First-principles data

Q: What does WC give for ScNiBi in No. 216 (at the lattice parameters of YNiBi)?
A: The calculated smallest valence-to-conduction band gap at the same k-point is 0.491 eV.

Q: What does r²SCAN give for SrC2 in No. 139 (at the lattice parameters of CaC2)?
A: The calculated smallest valence-to-conduction band gap at the same k-point is 2.413 eV.